{"formula": "near-interfacial N-vacancy defect in a stack of hexagonal BN on single-layer MoS₂", "case": "1.8 Å into the h-BN from interface 1, at a site bonded to 3 B, Fermi level at the VBM of monolayer MoS2, against N2 molecules", "xc": "r2SCAN+rVV10", "remark": "one site in one model; not converged with the cell's size; not checked against measurements", "E^f (q = +1) [eV]": 5.40}
{"formula": "Mo(cyclo-CCHCHCHCH)(CH₂CHCH₂)(CO)₂ adsorbed on the Mo(111) surface", "xc": "RPBE//rev-vdW-DF2", "remark": "the same calculation in rev-vdW-DF2 missed its lab check; some starts fell apart, so it may be short-lived", "formation energy taking Mo(s), CH₄(g), H₂O(g) and H₂(g) as the reference states [eV]": 11.91}
{"formula": "Ru(CH3C(O)CHC(CH2)O)(acac)(CO)2 adsorbed on Ru(10-11)", "case": "acac: acetylacetonate", "xc": "optB88-vdW//rev-vdW-DF2", "remark": "the same calculation in rev-vdW-DF2 missed its lab check", "formation energy taking Ru(s), CH₄(g), H₂O(g) and H₂(g) as the reference states [eV]": 9.22}
{"formula": "CH3CNCH2 adsorbed on Ni/Si-terminated NiSi(111)", "xc": "optB88-vdW//rev-vdW-DF2", "remark": "the same calculation in rev-vdW-DF2 missed its lab check", "formation energy relative to CH₄(g), NH₃(g) and H₂(g) [eV]": 2.46}
{"formula": "Ir(211) with adsorbed CH₂CHC", "xc": "r2SCAN+rVV10//rev-vdW-DF2", "remark": "the same calculation in rev-vdW-DF2 missed its lab check", "E_f (vs. CH₄(g), H₂(g)) [eV]": 2.10}
{"formula": "N_O in amorphous In-Ga oxide (In:Ga = 3:1)", "case": "O site originally coordinated by two Ga (1.89, 1.98 Å) and two In (2.15, 2.45 Å), Fermi level at the CBM, relative to ½N₂ and ½O₂", "xc": "DD-PBE0", "remark": "a learned potential made the glass; not checked against measurements, and a related check on crystals missed; one site in one model", "defect formation energy E^f[X^q] for q = +1 [eV]": 5.03, "defect formation energy E^f[X^q] for q = -1 [eV]": 3.75}
{"formula": "interstitial H near the interface of SiO2 on the polar faces of 4H-SiC", "case": "4.6 Å into the 4H-SiC from interface 1, the Si face, (0001), of 4H-SiC against SiO2, bonded to 1 C + 1 Si at charge +1, bonded to 3 Si at charge -1, Fermi level at the VBM of 4H-SiC, against H2 molecules", "xc": "HSE06 hybrid DFT", "remark": "one site in one model; not checked against measurements", "E^f (q = +1) [eV]": 0.54, "E^f (q = 0) [eV]": 2.85}
{"formula": "O_i in a-Ga-Zn-O (Ga:Zn = 5:1)", "case": "Fermi energy at the conduction band edge, ½O₂ reference, site relaxing to an O–O peroxide dimer in the 0 charge state, with Ga at 1.88 Å and Zn at 2.33 Å on one end, Ga at 1.96 Å and Zn at 2.05 Å on the other", "xc": "DD-PBE0", "remark": "a learned potential made the glass; not checked against measurements, and a related check on crystals missed; one site in one model", "defect formation energy E^f[X^q] for q = 0 [eV]": 1.45, "defect formation energy E^f[X^q] for q = -2 [eV]": -2.33}
{"formula": "N_O in amorphous In-Ga oxide (In:Ga = 2:1)", "case": "O site originally coordinated by two Ga (1.92, 1.93 Å) and two In (2.12, 2.17 Å), Fermi level at the CBM, relative to ½N₂ and ½O₂", "xc": "HISS", "remark": "a learned potential made the glass; not checked against measurements, and a related check on crystals missed; a single hole may be bound too weakly; one site in one model", "defect formation energy E^f[X^q] for q = 0 [eV]": 5.31}
{"formula": "Cu(111) with adsorbed PH", "xc": "optB88-vdW//rev-vdW-DF2", "remark": "the same calculation in rev-vdW-DF2 missed its lab check", "E_f (vs. PH₃(g), H₂(g)) [eV]": -0.53}
{"formula": "Cl_O in amorphous Ga-Zn oxide (Ga:Zn = 2:1)", "case": "O site originally coordinated by two Ga (1.84, 1.88 Å) and one Zn (1.96 Å), Fermi level at the CBM, referenced to ½Cl₂ and ½O₂", "xc": "HSE06 hybrid DFT", "remark": "a learned potential made the glass; not checked against measurements; one site in one model", "defect formation energy E^f[X^q] for q = +1 [eV]": 2.35}
{"formula": "interstitial F in amorphous InGaZnO4 of low density (5.53 g/cm³)", "case": "at a site where it rests at charge -1 as a fluoride ion, with F bonded to Zn at 1.99 Å, In at 2.22 Å, Zn at 2.25 Å, In at 2.52 Å, Fermi level at the conduction band minimum, against ½F2", "xc": "r2SCAN meta-GGA", "remark": "a learned potential made the glass; not checked against measurements; one site in one model", "defect formation energy E^f[X^q] for q = -1 [eV]": -3.36}
{"formula": "one F atom replacing one O atom in amorphous In-Ga-Zn oxide (In:Ga:Zn atomic ratio 2:3:1)", "case": "threefold O site in the pristine host with Ga at 1.83 Å and In at 2.01 and 2.33 Å, EF = EC, ½F₂ and ½O₂ as references", "xc": "HSE06 (relaxed in HSE06)", "remark": "a learned potential made the glass; not checked against measurements; one site in one model", "defect formation energy E^f[X^q] for q = +1 [eV]": -0.57}
{"formula": "adsorbed TiBr on Al-terminated Al₃Ti(110)", "xc": "r2SCAN+rVV10//rev-vdW-DF2", "remark": "the same calculation in rev-vdW-DF2 missed its lab check; the program warned about an electronic state", "ΔEf (vs. Ti(s), HBr(g), H₂(g)) [eV]": -1.99}
{"formula": "Ir(CO)₃* on Al/Ir-terminated IrAl(110)", "xc": "RPBE//rev-vdW-DF2", "remark": "the same calculation in rev-vdW-DF2 missed its lab check", "formation energy taking Ir(s), CH₄(g), H₂O(g) and H₂(g) as the reference states [eV]": 4.57}
{"formula": "Cu(acac) adsorbed on Al-terminated θ-CuAl2(001)", "case": "acac: acetylacetonate", "xc": "RPBE//rev-vdW-DF2", "remark": "the same calculation in rev-vdW-DF2 missed its lab check; the surface itself rearranges", "formation energy taking Cu(s), CH₄(g), H₂O(g) and H₂(g) as the reference states [eV]": 5.20}